orthorhombic ZnAlAsSe [#25], (010) surface plane
functional: r²SCAN
surface energy: 0.57 J/m2

cubic Hf₂TcIr [#225], (111) surface plane
functional: r²SCAN
surface energy: 2.95 J/m2

orthorhombic Ba₃NbAs₃O [#62], (001) surface plane
functional: r2SCAN+rVV10
surface energy: 0.43 J/m2

tetragonal Zr₅AlSn₂ [#140], wavelength: 633, thickness: 10
functional: PBEsol
redness a* less yellowness b*: -0.9

ZnGa2GeN4 [I-42m]
functional: r2SCAN, of the electrons alone, at long wavelengths
birefringence: 0.005
refractive index: 2.358

monoclinic Sc₂NiSi [#11]
functional: r2SCAN+rVV10
volume: 17.3 Å³/atom

monoclinic La₄GeSbTe₂ [#10]
functional: PBEsol
density: 6.46 g/cm³
energy above competing phases: 7 meV/atom
states at Fermi level: 0.31 per eV per atom

BaPd5 [P6/mmm]
functional: isotropic Eliashberg theory in r2SCAN
superconducting temperature by isotropic Eliashberg theory in r2SCAN, with any correction for spin-orbit coupling: 0.1 K